{"compound": "tetragonal Ir5In2Sn5", "space_group": "I4mm", "method": "r2SCAN meta-GGA", "coherence length without defects in r2SCAN [nm]": 605, "London penetration depth without defects in r2SCAN [nm]": 89, "product of λ and the phonons' mean square energy in r2SCAN [meV²]": 93, "logarithmic mean energy of the phonons that couple in r2SCAN [meV]": 12.3}
{"compound": "monoclinic Sc8Se3S4", "space_group": "C2/m", "method": "r2SCAN meta-GGA", "coherence length without defects in r2SCAN [nm]": 921, "London penetration depth without defects in r2SCAN [nm]": 89, "product of λ and the phonons' mean square energy in r2SCAN [meV²]": 188, "logarithmic mean energy of the phonons that couple in r2SCAN [meV]": 18.0, "depairing current density without defects [MA/cm²]": 1.39}
{"compound": "cubic Pt7In", "space_group": "Fm-3m", "method": "r2SCAN meta-GGA", "coherence length without defects in r2SCAN [nm]": 809, "London penetration depth without defects in r2SCAN [nm]": 40, "product of λ and the phonons' mean square energy in r2SCAN [meV²]": 63, "logarithmic mean energy of the phonons that couple in r2SCAN [meV]": 10.1}
{"compound": "orthorhombic DyPt2Si", "space_group": "Pnma", "method": "r2SCAN meta-GGA", "coherence length without defects in r2SCAN [nm]": 484, "London penetration depth without defects in r2SCAN [nm]": 86, "product of λ and the phonons' mean square energy in r2SCAN [meV²]": 157, "logarithmic mean energy of the phonons that couple in r2SCAN [meV]": 10.8}
{"compound": "rhombohedral Au2HgIn2Sn", "space_group": "R3m", "method": "r2SCAN meta-GGA", "coherence length without defects in r2SCAN [nm]": 971, "London penetration depth without defects in r2SCAN [nm]": 38, "product of λ and the phonons' mean square energy in r2SCAN [meV²]": 47, "logarithmic mean energy of the phonons that couple in r2SCAN [meV]": 6.3}
{"compound": "hexagonal SrErZn4", "space_group": "P6/mmm", "method": "r2SCAN meta-GGA", "coherence length without defects in r2SCAN [nm]": 3102, "London penetration depth without defects in r2SCAN [nm]": 58, "product of λ and the phonons' mean square energy [meV²]": 65.4, "logarithmic mean energy of the phonons that couple in r2SCAN [meV]": 10.6}